Computed values

Q: What does r2SCAN+rVV10//rev-vdW-DF2 give for O3* → O2* + O* on Rh(111) already carrying 6.0 × 10¹⁴ Cl adatoms/cm² (1.01 nm² cell) (remark: the same calculation in rev-vdW-DF2 missed its lab check on clean surfaces' barriers; the saddle has no imaginary mode on a rigid slab; the saddle is mainly another motion than the bond's breaking; the slab's lower magnetic state isn't used)?
A: The reverse activation barrier from the separately adsorbed products is 2.30 eV and the energy of the transition state relative to the gas-phase reactant is -2.36 eV.

Task: estimate the B2GP-PLYP-D3(BJ)//ωB97X-D3(BJ) result for the gas-phase EI fragmentation SiOF2 + e⁻ → [SiF2]⁺ + O + 2e⁻ (remark: not checked against measurements).
Answer: thermochemical threshold energy at 0 K 15.87 eV

Task: estimate the DD-PBE0 on HSE06 geometries result for an oxygen–titanium divacancy (v_O–v_Ti) in antiferrodistortive TiSrO3 (charge -1, spin 1/2, on the O site with 4 Sr and 2 Ti at a mean 2.49 Å, about C1 symmetry, nucleus: O with 1 Ti at 2.00 Å and 4 Sr at 2.49 to 3.06 Å, with the most spin) (remark: this charge is never the stable one; some of the distortion may be the host's own).
Answer: isotropic ¹⁷O hyperfine coupling a -31.6 MHz, axial ¹⁷O hyperfine coupling b (A∥ = a + 2b) -109 MHz, quadrupole coupling eQVzz/h of ¹⁷O -12.6 MHz and net spin on the atom (in its Voronoi cell) 0.729 electrons

Task: estimate the r2SCAN molecular dynamics result for the recoil ejection of Si from the surface of bare α-quartz SiO2(0001), closed by siloxane bridges (kick along the outward normal to the Si atom, which has 4 Si-O bonds to the surface and lies 0.63 Å below the highest atom, 1.44 nm² cell at 0 K, one trajectory after a recoil of 26.31 eV).
Answer: rise of the Si (at 4.09 fs) 0.54 Å, rise of the Si (at 8.5 fs) 1.07 Å, rise of the Si (at 12.36 fs) 1.52 Å, rise of the Si (at 17.46 fs) 2.05 Å, rise of the Si (at 23.36 fs) 2.59 Å and rise of the Si (at 29.18 fs) 3.03 Å

Task: estimate the ωB97M-V//ωB97X-D3(BJ) result for gaseous Si2H5 (name: disilanyl radical) (remark: not checked against measurements).
Answer: vertical ionization energy 8.19 eV, vertical electron affinity 1.22 eV, adiabatic electron affinity 1.88 eV and anion vertical detachment energy 2.49 eV

Q: What does r2SCAN+rVV10 give for Sn on Se's site in free-standing monolayer SnSe (puckered) (remark: such values missed their lab check)?
A: The transition level above valence band (0/-1) is 0.83 eV, the transition level below conduction band (0/-1) is 0.56 eV, the transition level relative to the vacuum level (0/-1) is -3.82 eV, the transition level above valence band (-1/-2) is 1.22 eV, the transition level below conduction band (-1/-2) is 0.16 eV and the transition level relative to the vacuum level (-1/-2) is -3.43 eV.

Q: What does ωB97M-V/SMD//B3LYP-D4 give for the Si–N bond-breaking reaction between HF and Si(OH)3-NHSiH3 (silicon nitride in the cluster approximation) under aqueous conditions (3 further explicit waters, etchant at 1 mol/L, associative path) (remark: this method missed its lab check)?
A: The electronic energy of the reactant complex relative to the separated reactants is -32.7 kJ/mol, the electronic energy of the first transition state relative to the separated reactants (Si-F forms) is -22.6 kJ/mol, the electronic energy of the intermediate relative to the separated reactants (adduct) is -84.1 kJ/mol, the electronic energy of the second transition state relative to the separated reactants (Si-N breaks) is -70.0 kJ/mol and the electronic energy of the product complex relative to the separated reactants is -89.7 kJ/mol.

Task: estimate the HSE06 on r2SCAN geometries result for an Ge atom inserted into amorphous Si3N4 (Fermi level at mid-gap) (remark: not checked against measurements; a learned potential made the glass; no lower charge was tried; the guest binds to a flaw of the glass in some cells).
Answer: most stable charge state 0.00 e

Q: What does rev-vdW-DF2 give for the reaction Ir(acac)* + H* → Ir* + Hacac* on Si-terminated IrSi(011) (axes b < a < c) (Hacac: acetylacetone (enol), acac: acetylacetonate)?
A: The Ir-O distance in the transition state (breaking bond) is 3.34 Å, the O-H distance in the transition state (forming bond) is 1.30 Å, the magnitude of the transition state's imaginary frequency (rigid slab) is 1103 cm-1, the net Bader charge on the adsorbate in the transition state is -1.29 e and the zero-point correction to the forward barrier is -0.10 eV.

Q: What does B2GP-PLYP-D3(BJ)//ωB97X-D3(BJ) give for gaseous WO2(NMe2) (name: (dimethylamido)dioxotungsten) (remark: not checked against measurements)?
A: The vertical ionization energy is 8.49 eV, the adiabatic ionization energy is 7.86 eV, the vertical electron affinity is 1.52 eV, the adiabatic electron affinity is 1.69 eV and the anion vertical detachment energy is 1.75 eV.

Q: What does PBE0-D3(BJ)/SMD//B3LYP-D4 give for the aqueous cleavage of the Ge-O bond of GeF3-OGe(OH)3 (a cluster model of GeO2) by HF (3 further explicit waters, etchant at 1 mol/L, an alternative to the lowest path found, associative path) (remark: this method missed its lab check; rough, as a constrained structure stands in for a saddle)?
A: The Gibbs energy barrier at 25 °C (largest rise from the reactants or any minimum reached first) is 35.8 kJ/mol.

Task: estimate the rev-vdW-DF2//r2SCAN+rVV10 result for the reaction SiMe2(NMe2)2 → SiMe2(NMe2)* + NMe2* (SiMe2(NMe2)2 = bis(dimethylamino)dimethylsilane) on bare Co(0001) (0.84 nm² cell) (remark: not checked against measurements).
Answer: reaction energy (from the separated reactants to the adsorbed products, with the surface annealed) -1.18 eV

Q: What does ωB97M-V//ωB97X-D3(BJ) give for the gas-phase ion-pair formation e⁻ + ZrF4(NMe3) → ZrF3(NMe3)⁺ + F⁻ + e⁻ (remark: not checked against measurements)?
A: The thermochemical threshold energy at 0 K is 8.97 eV.

Q: What does PBEsol give for the band of the bend of GeH bonded to Ge and two Si (the lower in wavenumber of 2 such; one mode per cell) at the reacting site after the step H2O(g) → OH* + H* (at the two atoms of one dimer (bare Ge and bare Ge)) on otherwise H-covered Si(001)-2×1 (2.4 nm² cell) (remark: the product may have lower forms)?
A: The harmonic wavenumber is 511 cm-1.

Task: estimate the PBEsol result for the tin impurity atom on the (0001) facet of Ru [P6_3/mmc, No. 194] (unreconstructed, with the B step (close-packed, with a triangular microfacet), on the vicinal (01-19) surface with terraces 10.5 Å wide on average, between A and B steps in turn, one Sn per 8.1 Å of step, with Sn in place of a top-layer Ru atom at the step's foot).
Answer: height above the unrelaxed step edge -1.88 Å, offset from the unrelaxed step edge towards the lower terrace 0.95 Å and shortest Sn-Ru distance 2.66 Å

Q: What does rev-vdW-DF2//r2SCAN+rVV10 give for the reaction [C4H9O3P]H* + MoCl5 → [C4H9O3P]MoCl4* + HCl at a full inhibitor layer of butylphosphonic acid (bound by BuPO3H2 → PC4H10O3* + ½ H2; 5.6 per nm²), less one molecule per cell, on bare (100) face of TiN (1.78 nm² cell) (remark: not checked against measurements; other bonds change too; the separated products may be too high)?
A: The reaction energy (from the separated reactants to the separated products) is -0.30 eV.

Q: What does r2SCAN give for an In atom (bonded to 5 O; 3.93 Å from the defect) at an O vacancy (charge 0; the missing O was bonded to 1 Ga and 2 Zn; nearest metals Zn at 1.6 Å, Ga at 1.6 Å, Zn at 2.2 Å, Zn at 2.6 Å and Ga at 3.3 Å) in amorphous indium gallium zinc oxide with an atomic ratio of In:Ga:Zn = 1:3:6 (remark: not checked against measurements; a learned potential made the glass; with the core hole its sign may differ)?
A: The initial-state In 1s binding-energy shift (relative to its element's mean in the defect-free film) is -0.07 eV and the initial-state In 1s binding-energy shift (relative to the same atom without the defect) is -0.02 eV.

Task: estimate the transition-state theory on rev-vdW-DF2//r2SCAN+rVV10 result for the reaction [C3H4F3S]* + MoCl5 → Cl* + [C3H4F3S]MoCl4 at a full inhibitor layer of CF3C2H4SH (bound by CF3C2H4SH + NH2* → C3H4SF3* + NH3; 3.4 per nm²) on amorphous Si3N4 with 4.3 NH2 and 4.3 NH per 100 Å² of surface (1.16 nm² cell, gas at 10 Pa) (remark: not checked against measurements; an unconfirmed saddle; its edge-sharing tetrahedra may be unusually reactive; one patch of a glass that a learned potential made; the slab has a lower form; with estimated vibrations).
Answer: Arrhenius activation energy of the reaction from the adsorbed state (400 °C) 1.29 eV, log10 of the rate constant of the reaction from the adsorbed state in s⁻¹ (400 °C) 1.0, log10 of the reverse rate constant in s⁻¹ (400 °C) -0.8 and log10 of the reaction probability per collision (400 °C) -12.7

Task: estimate the HSE06 on r2SCAN geometries result for 3C-SiC (F-43m) with Te on 3.12% of the C sites (1.5×10²¹ cm⁻³) (periodic array of neutral dopants, at the undoped r2SCAN lattice, no spin-orbit coupling) (remark: not checked against measurements).
Answer: spectral weight kept by the unfolded band (at the Fermi surface) 56 %, share of the band on Te (at the Fermi surface) 5.6 % and share of the band on the replaced atom before doping (at the Fermi surface) 0.9 %

Q: What does r2SCAN+rVV10 give for the etch step *Cu + *I → CuI(g) (the Cu is an adatom, and takes I from the terrace) on I-covered Cu(111) (1.1 I atoms per nm² on the terrace) (0.88 nm² cell) (remark: not checked against measurements; a higher saddle may lie on the way)?
A: The activation barrier is 0.04 eV, the reverse barrier (from the adsorbed products) is 0.14 eV and the overall barrier (largest rise from any state to a later one, desorption included) is 3.11 eV.

Task: estimate the PBEsol on HSE06 geometries result for the F-H pair (F_i–H_i) in ZnGaInO4 [P2/m, No. 10] (Ga and Zn ordered in rows, charge +1, spin 1/2, about C1 symmetry, nucleus: Ga with 4 O at 1.81 to 1.86 Å, 2.6 Å from the atom with the most spin) (remark: a lower, rearranged state exists; the isotropic part lacks core polarization).
Answer: isotropic ⁶⁹Ga hyperfine coupling a -29.9 MHz and axial ⁶⁹Ga hyperfine coupling b (A∥ = a + 2b) 0.56 MHz

Q: What does r2SCAN with HSE06 band edges give for Cu-site Sb in Cu2O [Pn-3m, No. 224] (remark: spin-orbit coupling matters here, and is left out; a charge may not be stable)?
A: The transition level above valence band (0/-1) is 1.75 eV, the transition level below conduction band (0/-1) is 0.28 eV, the transition level above valence band (-1/-2) is 1.93 eV and the transition level below conduction band (-1/-2) is 0.11 eV.

Q: What does harmonic transition-state theory on r2SCAN+rVV10//rev-vdW-DF2 give for the bond scission of adsorbed BHCl2 that gives BCl2* and H* on molybdenum (110) (remark: the same calculation in rev-vdW-DF2 missed its lab check on barriers)?
A: The log10 of the forward rate constant in s⁻¹ (200 °C) is 9.6, the log10 of the forward rate constant in s⁻¹ (300 °C) is 10.3, the log10 of the forward rate constant in s⁻¹ (400 °C) is 10.8, the log10 of the backward rate constant in s⁻¹ (300 °C, per site at unit coverages) is 9.7 and the log10 of the reaction probability per collision from the gas (300 °C) is 0.0.

Q: What does PBEsol on r2SCAN geometries give for a PKA on the C sublattice of SiC [F-43m, No. 216] (bonded to 4 Si, 184-atom cell at 0 K, kicked about 3° off [100], 52° from pointing at a bonded neighbour, on a line that passes 0.2 Å from the C atom 4.3 Å ahead, one trajectory after a recoil of 18.8 eV) (remark: not checked against measurements)?
A: The potential energy over the perfect crystal's (at the trajectory's highest frame) is 15.15 eV.